{"compound": "InAlAsSb", "space_group": "P-4m2", "method": "hybrid DFT (HSE06)", "calculated width of the largest electronic gap close to E_F [eV]": 0.849, "calculated E_LUMO − E_HOMO [eV]": 0.849}
{"compound": "Sn4AgPt2", "space_group": "R-3m", "system": "Ag_Pt[0], 28-atom cell", "method": "EV93", "N(E) within ~0.4 eV of E_F [states/eV per atom]": 0.359}
{"compound": "TiTa2Si3C6", "space_group": "P3m1", "system": "Si_Ta[0] (site 2 of 2), 36-atom cell", "method": "AM05", "N(E) within ~0.4 eV of E_F [states/eV per atom]": 0.250}
{"compound": "ε-InSe", "system": "Au_Se (site 1 of 2), 1 in 16", "method": "vdW-DF2", "remark": "doubtful: the moment doesn't fit the electron count, so bands are partly filled on this k-mesh", "total spin moment per cell [μB]": 0.806, "highest spin moment of any atom [μB]": 0.066}
{"compound": "Ti3W", "space_group": "Cmcm", "system": "neutral W vacancy, 32-atom cell", "method": "BEEF-vdW", "N(E) within ~0.4 eV of E_F [states/eV per atom]": 1.421}
{"compound": "CoPt3", "space_group": "Pm-3m", "system": "(111) surface, 4.4 Å film", "method": "DFT (r2SCAN)", "WF [eV]": 5.4}
{"compound": "MoTi3C3N", "space_group": "R3m", "method": "DFT (LDA)", "N(E) within ~0.2 eV of E_F [states/eV per atom]": 0.379}
{"compound": "Ti8Si2C3N3", "space_group": "P-3m1", "system": "Zr_Ti (next to 6 N), 12.5% Zr", "method": "DFT (LDA)", "N(E) within ~0.4 eV of E_F [states/eV per atom]": 0.318}
{"compound": "InPd3", "space_group": "Pmmn", "system": "Hg_In, 1 in 8", "method": "HISS", "N(E) within ~0.4 eV of E_F [states/eV per atom]": 0.255}
{"compound": "AlPtLa2 (11-20)", "space_group": "R3m", "system": "6.8 Å film", "method": "HSE12", "WF [eV]": 3.2}
{"compound": "IrPtGe2", "space_group": "P21/m", "system": "neutral Ge vacancy (6-fold site), 32-atom cell", "method": "vdW-DF2", "N(E) within ~0.4 eV of E_F [states/eV per atom]": 0.340}
{"compound": "Ti4P3", "space_group": "I-43d", "system": "Se substituting for P, 1 in 12", "method": "DFT-PBEsol", "ΔE_sub [eV]": 0.8}
{"compound": "Fe2Si", "space_group": "P-3m1", "system": "Pd substituting for Si, 1 in 12", "method": "DFT (LDA)", "N(E) within ~0.4 eV of E_F [states/eV per atom]": 0.882, "degree of spin polarisation around E_F [%]": 7.65, "total spin moment per cell [μB]": 24.97, "highest spin moment of any atom [μB]": 2.399}
{"compound": "In2S2Se", "system": "V_Se[0] in a sheet, 35-atom cell", "method": "hybrid DFT (HSE06)", "calculated width of the largest electronic gap close to E_F [eV]": 1.505, "calculated E_LUMO − E_HOMO [eV]": 0.000}
{"compound": "TiPdGe", "space_group": "P31m", "system": "Mn substituting for Ti, 1 in 9", "method": "DFT (r2SCAN)", "ΔE_sub [eV]": 1.1}
{"compound": "Nb2Te3 (0 1 0)", "space_group": "C2/m", "system": "7.3 Å film", "method": "DFT-PBEsol", "⟨d_NN⟩ [angstrom]": 2.690, "slab thickness d between the centres of the outermost atoms [angstrom]": 6.378, "shortest nearest-neighbor distance [angstrom]": 2.585}
{"compound": "GaSc3N4 (0 1 0)", "space_group": "C2/m", "system": "6.2 Å film", "method": "HSE12+SOC", "valence band maximum below the vacuum level [eV]": 4.6}
{"compound": "RbCl2 (1 0 0)", "space_group": "I4/mmm", "system": "6.7 Å film", "method": "hybrid DFT (HSE06)", "EA [eV]": 2.9}
{"compound": "W2Nb3Ta3C4", "space_group": "P3m1", "system": "Zr_Ta (site 2 of 3), 1 in 12", "method": "DFT (r2SCAN)", "N(E) within ~0.4 eV of E_F [states/eV per atom]": 0.362}
{"compound": "PdTi5", "space_group": "Cmmm", "system": "vanadium at the titanium position (site 2 of 3), 1 in 20", "method": "DFT (r2SCAN)", "lattice parameter a [angstrom]": 4.416, "unit cell dimension b [angstrom]": 13.76, "length of lattice vector c [angstrom]": 3.220, "⟨d⟩ from the doped site to its 14 NNs [angstrom]": 2.915, "atomic volume change ΔΩ/Ω_0 [%]": -0.986}
{"compound": "Pd2ZrSi2", "space_group": "I4/mmm", "system": "As_Si, 1 in 10", "method": "DFT (r2SCAN)", "lattice parameter a [angstrom]": 3.942, "length of lattice vector c [angstrom]": 10.26, "⟨d⟩ from the doped site to its 5 NNs [angstrom]": 2.499, "atomic volume change ΔΩ/Ω_0 [%]": 0.887}
{"compound": "Ga2NiY (0 0 1)", "space_group": "Cmcm", "system": "13.1 Å film", "method": "SOGGA", "WF [eV]": 4.1}
{"compound": "Ti8MnCu3", "space_group": "P4/mmm", "system": "Pt substituting for Cu (site 1 of 2), 1 in 12", "method": "DFT (r2SCAN)", "lattice parameter a [angstrom]": 2.955, "length of lattice vector c [angstrom]": 20.71, "⟨d⟩ from the doped site to its 12 NNs [angstrom]": 2.799, "atomic volume change ΔΩ/Ω_0 [%]": 0.349}
{"compound": "NiRuY2", "space_group": "Fm-3m", "system": "V_Ni[0], 32-atom cell", "method": "DFT-PBEsol", "N(E) within ~0.4 eV of E_F [states/eV per atom]": 0.558}
{"compound": "Ta4Nb", "space_group": "I4/m", "method": "DFT (r2SCAN)", "N(E) within ~0.4 eV of E_F [states/eV per atom]": 1.281}
{"compound": "Sc4ZrNi2Bi", "space_group": "Fmmm", "system": "Sn substituting for Bi, 1 in 4", "method": "DFT (r2SCAN)", "lattice parameter a [angstrom]": 9.822, "unit cell dimension b [angstrom]": 9.828, "length of lattice vector c [angstrom]": 13.52, "⟨d⟩ from the doped site to its 10 NNs [angstrom]": 3.089, "atomic volume change ΔΩ/Ω_0 [%]": -0.420}
{"compound": "Ag4Pd5Pt (1 1 0)", "space_group": "P4/mmm", "system": "7.9 Å film", "method": "HSE12s", "calculated band-gap energy [eV]": 0.0}
{"compound": "Al7Zn2", "space_group": "P-31m", "system": "Ni_Zn, 1 in 6", "method": "rMS-RPBEl", "remark": "doubtful", "N(E) within ~0.4 eV of E_F [states/eV per atom]": 0.348}
{"compound": "GaPt2Mg4Si", "space_group": "P-6m2", "system": "Ga_Mg[0] (next to 3 Ga, 4 Mg and 4 Pt), 32-atom cell", "method": "hybrid DFT (HSE06)", "N(E) within ~0.4 eV of E_F [states/eV per atom]": 0.164}
{"compound": "Bi2ScSbTe6", "space_group": "Pm", "system": "atomically thin sheet, 2 layers", "method": "HISS", "calculated E_g (direct) [eV]": 1.355, "reciprocal of the direction-averaged inverse hole effective mass [m0]": 0.755}
{"compound": "Hf5Te4Se4", "space_group": "C2/m", "method": "DFT (r2SCAN)", "calculated band-gap energy [eV]": 0.0}
{"compound": "CuCo6Ti5", "space_group": "Immm", "method": "hybrid DFT (HSE06)", "calculated band-gap energy [eV]": 0.0}